Simulation summary

Within rMS-RPBEl, PbGeTe4 (space group I422, #97) (remark: doubtful: the cell and its end members may not have kept one structure) is found to have an energy of mixing ΔE_mix (reference states: PbTe2 and GeTe2, both in space group I4/mcm) of 38.80 meV/atom.